Calculated properties

Compound; Case; Method; Remark; Result
amorphous In-Ga-Zn oxide (In:Ga:Zn = 5:1:6); "O atom (bonded to 2 In and 1 Ga; 1.80 Å from the defect) at interstitial H (charge +1; as a hydroxyl; nearest metals Ga at 2.4 Å, In at 2.6 Å, Zn at 2.9 Å, In at 3.1 Å and In at 3.2 Å)"; LAK on r²SCAN geometries; "such values missed their lab check; a learned potential made the glass"; nuclear quadrupole coupling constant C_Q of ¹⁷O 3.71 MHz
gaseous NbCl5(PH3); name: pentachloro(phosphine)niobium; binary-encounter-Bethe (BEB) theory on G0W0 levels//ωB97X-D3(BJ); not checked against measurements; "rate coefficient for ionization by electron impact (Maxwell–Boltzmann distribution, k_BT_e = 2 eV) 5.8e-16 m³/s; rate coefficient for ionization by electron impact (Maxwell–Boltzmann distribution, k_BT_e = 3 eV) 5.5e-15 m³/s; rate coefficient for ionization by electron impact (Maxwell–Boltzmann distribution, k_BT_e = 5 eV) 3.8e-14 m³/s; rate coefficient for ionization by electron impact (Maxwell–Boltzmann distribution, k_BT_e = 10 eV) 2e-13 m³/s"
TiN(100) after 1.4 per nm² N-to-3 F replacements on the bare surface; recoil ejection of TiF2 from the surface, kick along the outward normal to the group TiF2 as a whole with ligands that it shared with its neighbours, which has 4 Ti-N and 4 F-Ti bonds to the surface and whose Ti lies 1.79 Å below the highest atom, 0.71 nm² cell at 0 K, one trajectory after a recoil of 9.158 eV; r²SCAN molecular dynamics; -; "kinetic energy of the TiF2 centre-of-mass motion normal to the surface after 13.09 fs 7.99 eV; kinetic energy of the TiF2 centre-of-mass motion normal to the surface after 23.87 fs 6.32 eV; kinetic energy of the TiF2 centre-of-mass motion normal to the surface after 40.28 fs 3.94 eV; kinetic energy of the TiF2 centre-of-mass motion normal to the surface after 59.06 fs 2.52 eV; kinetic energy of the TiF2 centre-of-mass motion normal to the surface after 81.52 fs 1.79 eV; kinetic energy of the TiF2 centre-of-mass motion normal to the surface after 106.78 fs 1.29 eV"
the transition state of the gas-phase silylation Rh(Me-amd)(CO)2 + Si2H6 → Rh(SiH3)(CO)2 + SiH3N(C(CH3)(NCH3))(CH3); "singlet path, step 2 of 2; Me-amd: N,N'-dimethylacetamidinate"; ωB97X-D3(BJ); -; "Rh–N distance (bond broken in the reaction) 2.20 angstrom; Rh–N Mayer BO (bond cleaved in the reaction) 0.62; length of the Si-Si bond cleaved in the reaction 3.25 angstrom; Mayer BO for the Si-Si bond that undergoes cleavage 0.05; Rh-Si internuclear distance for the bond formed in going from reactants to products 2.32 angstrom; Mayer bond order of the Rh–Si bond formed in the reaction 0.92"
a-In-Ga-O (cation ratio In:Ga = 1:5); "O atom (bonded to 1 In and 2 Ga; 3.80 Å from the defect) at an O vacancy holding one H (charge -1; as H on metal; the missing O was bonded to 1 In and 2 Ga; nearest metals Ga at 1.8 Å, In at 2.1 Å, Ga at 2.1 Å, Ga at 3.4 Å and Ga at 3.6 Å)"; LAK on r²SCAN geometries; "such values missed their lab check; a learned potential made the glass; metals trap two of the electrons, and in HSE06 such forms are almost never as stable as charge +1"; nuclear quadrupole coupling constant C_Q of ¹⁷O 4.99 MHz
a-In-Ga-O (cation ratio In:Ga = 1:1); "O atom (bonded to 1 In and 2 Ga; 3.43 Å from the defect) at an O vacancy holding two H (charge +2; as one H on metal and a hydroxyl; the missing O was bonded to 2 In and 2 Ga; nearest metals Ga at 2.0 Å, In at 2.3 Å, Ga at 2.3 Å, In at 3.0 Å and In at 3.3 Å)"; r²SCAN; "such values missed their lab check; a learned potential made the glass"; "nuclear quadrupole coupling constant C_Q of ¹⁷O 5.75 MHz; EFG asymmetry parameter η 0.39"
otherwise H-covered Ge(001)-2×1; reaction SbCl3(g) → SbCl2* + Cl* (dissociative adsorption) at the two atoms of one dimer (bare Ge and bare Ge), 2.56 nm² cell; HSE06-D3(BJ)//r²SCAN+rVV10; not checked against measurements; "E_ads of the unreacted molecule (negative = bound) -0.85 eV; overall reaction energy, from the separated reactants to the product -2.48 eV"
S at the O site near the interface of a-HfO2 on ML WS2; 3.0 Å into the amorphous HfO2 from interface 1, at a site bonded to 3 Hf; TASK; "one site in one model; shallow levels aren't counted; includes a wider rearrangement of the stack; a more oxidized form may be more stable"; "stable charge state with the Fermi level at the VBM of monolayer WS2 4 e; lowest-energy charge state when the Fermi level is at the conduction band edge of the WS2 monolayer 0.00 e"